An O atom (bonded to 3 Ga; 3.78 Å from the defect) at an O vacancy holding one H (charge -1; as H on metal; the missing O was bonded to 1 In and 2 Ga; nearest metals Ga at 1.8 Å, Ga at 2.0 Å, In at 2.5 Å, Zn at 3.3 Å and Ga at 3.4 Å) in amorphous In-Ga-Zn oxide (In:Ga:Zn = 1:4:1) was studied in r2SCAN (remark: not checked against measurements; a learned potential made the glass; it may ionize in a larger cell; metals trap two of the electrons, and in HSE06 such forms are almost never as stable as charge +1; without the cell's charged background, about 0.2 eV higher per unit of positive charge; with the core hole its sign may differ), where its initial-state O 1s binding-energy shift (relative to its element's mean in the defect-free film) equals -0.73 eV and its initial-state O 1s binding-energy shift (relative to the same atom without the defect) equals 0.02 eV. Within r2SCAN, an O atom (bonded to 1 In, 2 Ga and 1 Zn; to 2 Ga and 1 Zn without the defect; 2.50 Å from the defect) at an O vacancy holding two H (charge 0; as two H on metals; the missing O was bonded to 2 Ga and 2 Zn; nearest metals Zn at 1.9 Å, Ga at 2.0 Å, Ga at 2.1 Å, Zn at 2.4 Å and Zn at 3.4 Å) in non-crystalline In–Ga–Zn oxide with [In]:[Ga]:[Zn] = 1:3:2 (remark: not checked against measurements; a learned potential made the glass; with the core hole its sign may differ) is found to have an initial-state O 1s binding-energy shift (relative to its element's mean in the defect-free film) of 0.20 eV and an initial-state O 1s binding-energy shift (relative to the same atom without the defect) of 0.03 eV. Within r2SCAN, an O atom (bonded to 1 In and 3 Zn; 4.00 Å from the defect) at an O vacancy holding one H (charge -1; as H on metal; the missing O was bonded to 2 In and 2 Zn; nearest metals Zn at 1.9 Å, In at 1.9 Å, Zn at 2.4 Å, In at 2.6 Å and Zn at 3.0 Å) in amorphous In-Zn-O with In:Zn = 1:2 (remark: not checked against measurements; a learned potential made the glass; it may ionize in a larger cell; metals trap two of the electrons, and in HSE06 such forms are almost never as stable as charge +1; without the cell's charged background, about 0.2 eV higher per unit of positive charge; with the core hole its sign may differ) is found to have an initial-state O 1s binding-energy shift (relative to its element's mean in the defect-free film) of -0.19 eV and an initial-state O 1s binding-energy shift (relative to the same atom without the defect) of -0.04 eV. An O atom (bonded to 2 In and 1 Ga; 2.53 Å from the defect) at an O vacancy with one H 2.6 Å away (charge -1; as H on metal; the missing O was bonded to 3 In and 1 Ga; the metals nearest to the vacant site are In at 1.7 Å, Ga at 2.2 Å, In at 2.2 Å, Ga at 2.5 Å and Ga at 3.5 Å) in amorphous In-Ga-O with In:Ga = 2:1 was studied in r2SCAN (remark: not checked against measurements; a learned potential made the glass; metals trap two of the electrons, and in HSE06 such forms are almost never as stable as charge +1; without the cell's charged background, about 0.2 eV higher per unit of positive charge; with the core hole its sign may differ), where its initial-state O 1s binding-energy shift (relative to its element's mean in the defect-free film) equals 0.04 eV and its initial-state O 1s binding-energy shift (relative to the same atom without the defect) equals 0.62 eV. An O atom (bonded to 1 In and 2 Ga; 3.14 Å from the defect) at interstitial H (charge -1; as H on metal; nearest metals In at 1.9 Å, In at 2.0 Å, Ga at 3.0 Å, Ga at 3.2 Å and In at 3.4 Å) in amorphous In-Ga-Zn oxide (In:Ga:Zn = 2:3:1) was studied in r2SCAN (remark: not checked against measurements; a learned potential made the glass; the structure isn't a minimum in HSE06; usually not the lowest form at this charge; without the cell's charged background, about 0.2 eV higher per unit of positive charge; with the core hole its sign may differ), where its initial-state O 1s binding-energy shift (relative to its element's mean in the defect-free film) equals 0.23 eV and its initial-state O 1s binding-energy shift (relative to the same atom without the defect) equals 0.06 eV. An O atom (bonded to 1 In and 2 Ga; 3.06 Å from the defect) at an O vacancy (charge 0; the missing O was bonded to 1 In and 2 Ga; nearest metals Ga at 1.5 Å, Ga at 1.7 Å, In at 2.2 Å, Ga at 3.5 Å and Ga at 3.6 Å) in amorphous In-Ga oxide (In:Ga = 1:5) was studied in r2SCAN (remark: not checked against measurements; a learned potential made the glass; with the core hole its sign may differ), where its initial-state O 1s binding-energy shift (relative to its element's mean in the defect-free film) equals -0.67 eV and its initial-state O 1s binding-energy shift (relative to the same atom without the defect) equals 0.08 eV. Within r2SCAN, an O atom (bonded to 2 In and 2 Zn; 3.15 Å from the defect) at an O vacancy with one H 3.0 Å away (charge -1; as H on metal; the missing O was bonded to 1 In and 2 Zn; the metals nearest to the vacant site are In at 1.5 Å, Zn at 1.7 Å, Zn at 2.6 Å, Ga at 3.1 Å and Zn at 3.1 Å) in non-crystalline In–Ga–Zn oxide with [In]:[Ga]:[Zn] = 1:1:4 (remark: not checked against measurements; a learned potential made the glass; metals trap two of the electrons, and in HSE06 such forms are almost never as stable as charge +1; without the cell's charged background, about 0.2 eV higher per unit of positive charge; with the core hole its sign may differ) is found to have an initial-state O 1s binding-energy shift (relative to its element's mean in the defect-free film) of 0.03 eV and an initial-state O 1s binding-energy shift (relative to the same atom without the defect) of -0.22 eV. An O atom (bonded to 1 Ga and 2 Zn; 2.68 Å from the defect) at an O vacancy (charge 0; the missing O was bonded to 1 In and 2 Ga; nearest metals Ga at 1.6 Å, Ga at 1.6 Å, In at 2.9 Å, Ga at 3.1 Å and Zn at 3.1 Å) in amorphous In-Ga-Zn oxide (In:Ga:Zn = 1:2:1) was studied in r2SCAN (remark: not checked against measurements; a learned potential made the glass; with the core hole its sign may differ), where its initial-state O 1s binding-energy shift (relative to its element's mean in the defect-free film) equals -0.60 eV and its initial-state O 1s binding-energy shift (relative to the same atom without the defect) equals -0.14 eV. An O atom (bonded to 2 In and 2 Ga; to 2 In and 1 Ga without the defect; 3.15 Å from the defect) at interstitial H (charge -1; as a hydroxyl; nearest metals In at 2.6 Å, In at 2.6 Å, Ga at 2.7 Å, In at 2.7 Å and Ga at 3.0 Å) in non-crystalline In–Ga–Zn oxide with [In]:[Ga]:[Zn] = 3:2:1 was studied in r2SCAN (remark: not checked against measurements; a learned potential made the glass; it may ionize in a larger cell; metals trap two of the electrons, and in HSE06 such forms are almost never as stable as charge +1; without the cell's charged background, about 0.2 eV higher per unit of positive charge; with the core hole its sign may differ), where its initial-state O 1s binding-energy shift (relative to its element's mean in the defect-free film) equals -0.06 eV and its initial-state O 1s binding-energy shift (relative to the same atom without the defect) equals 0.09 eV. An O atom (bonded to 3 In; to 4 In without the defect; 3.37 Å from the defect) at an O vacancy (charge +2; the missing O was bonded to 4 In; nearest metals In at 2.5 Å, In at 2.5 Å, In at 2.5 Å, In at 2.7 Å and In at 3.5 Å) in amorphous In2O3 was studied in r2SCAN (remark: not checked against measurements; a learned potential made the glass; without the cell's charged background, about 0.2 eV higher per unit of positive charge; with the core hole its sign may differ), where its initial-state O 1s binding-energy shift (relative to its element's mean in the defect-free film) equals 0.16 eV and its initial-state O 1s binding-energy shift (relative to the same atom without the defect) equals 0.20 eV. An O atom (bonded to 2 In, 1 Ga and 1 Zn; 3.17 Å from the defect) at interstitial H (charge +1; as a hydroxyl; nearest metals Zn at 2.5 Å, In at 2.8 Å, In at 2.9 Å, In at 3.0 Å and In at 3.0 Å) in non-crystalline In–Ga–Zn oxide with [In]:[Ga]:[Zn] = 10:1:1 was studied in r2SCAN (remark: not checked against measurements; a learned potential made the glass; the structure isn't a minimum in HSE06; includes a lasting rearrangement of the glass; without the cell's charged background, about 0.2 eV higher per unit of positive charge; with the core hole its sign may differ), where its initial-state O 1s binding-energy shift (relative to its element's mean in the defect-free film) equals 0.33 eV and its initial-state O 1s binding-energy shift (relative to the same atom without the defect) equals -0.65 eV. An O atom (bonded to 4 Zn; to 1 In and 4 Zn without the defect; 2.83 Å from the defect) at interstitial H (charge -1; as a hydroxyl; nearest metals Ga at 2.3 Å, In at 2.7 Å, Zn at 2.7 Å, In at 2.9 Å and In at 3.0 Å) in amorphous In-Ga-Zn oxide (In:Ga:Zn = 2:1:3) was studied in r2SCAN (remark: not checked against measurements; a learned potential made the glass; the structure isn't a minimum in HSE06; it may ionize in a larger cell; metals trap two of the electrons, and in HSE06 such forms are almost never as stable as charge +1; without the cell's charged background, about 0.2 eV higher per unit of positive charge; with the core hole its sign may differ), where its initial-state O 1s binding-energy shift (relative to its element's mean in the defect-free film) equals 0.46 eV and its initial-state O 1s binding-energy shift (relative to the same atom without the defect) equals -0.31 eV. Within r2SCAN, an O atom (bonded to 3 Zn; 2.52 Å from the defect) at interstitial H (charge -1; as H on metal; nearest metals Ga at 1.6 Å, Zn at 1.7 Å, Zn at 2.8 Å, Ga at 3.1 Å and Zn at 3.4 Å) in amorphous Ga-Zn-O with Ga:Zn = 1:2 (remark: not checked against measurements; a learned potential made the glass; usually not the lowest form at this charge; includes a lasting rearrangement of the glass; without the cell's charged background, about 0.2 eV higher per unit of positive charge; with the core hole its sign may differ) is found to have an initial-state O 1s binding-energy shift (relative to its element's mean in the defect-free film) of -1.02 eV and an initial-state O 1s binding-energy shift (relative to the same atom without the defect) of -0.42 eV. An O atom (bonded to 2 In and 1 Ga; 2.80 Å from the defect) at an O vacancy holding one H (charge +1; as H on metal; the missing O was bonded to 3 Ga; nearest metals Ga at 1.6 Å, Ga at 2.8 Å, Ga at 2.9 Å, In at 3.1 Å and Ga at 3.5 Å) in amorphous In-Ga-O with In:Ga = 1:2 was studied in r2SCAN (remark: not checked against measurements; a learned potential made the glass; without the cell's charged background, about 0.2 eV higher per unit of positive charge; with the core hole its sign may differ), where its initial-state O 1s binding-energy shift (relative to its element's mean in the defect-free film) equals -0.42 eV and its initial-state O 1s binding-energy shift (relative to the same atom without the defect) equals -0.24 eV. An O atom (bonded to 3 In and 1 Zn; 3.85 Å from the defect) at interstitial H (charge -1; as H on metal; nearest metals In at 1.8 Å, In at 2.3 Å, In at 2.5 Å, In at 3.1 Å and In at 3.1 Å) in amorphous In-Zn-O with In:Zn = 5:1 was studied in r2SCAN (remark: not checked against measurements; a learned potential made the glass; usually not the lowest form at this charge; includes a lasting rearrangement of the glass; without the cell's charged background, about 0.2 eV higher per unit of positive charge; with the core hole its sign may differ), where its initial-state O 1s binding-energy shift (relative to its element's mean in the defect-free film) equals 0.69 eV and its initial-state O 1s binding-energy shift (relative to the same atom without the defect) equals 0.16 eV. An O atom (bonded to 2 In and 2 Zn; 3.12 Å from the defect) at two interstitial H from a split H2 (charge 0; as one H on metal and a hydroxyl; the metals nearest to either H are Zn at 1.7 Å, Zn at 1.7 Å, Zn at 2.3 Å, Zn at 2.4 Å and Zn at 2.6 Å) in amorphous In-Zn-O with In:Zn = 1:5 was studied in r2SCAN (remark: not checked against measurements; a learned potential made the glass; with the core hole its sign may differ), where its initial-state O 1s binding-energy shift (relative to its element's mean in the defect-free film) equals 0.04 eV and its initial-state O 1s binding-energy shift (relative to the same atom without the defect) equals 0.25 eV.